ordered SrMnSn0.5Ge0.5 [Imma, No. 74] was studied in TASK (remark: not the ground state), where its DOS within ~0.4 eV of EF equals 0.360 states/eV per atom, its spin polarization near EF equals -31.70 % and its maximum local spin moment equals 4.214 μB. Within DFT (LDA), intermetallic NbPt3 [P63/mmc, No. 194] is found to have a DOS within ~0.4 eV of EF of 0.615 states/eV per atom.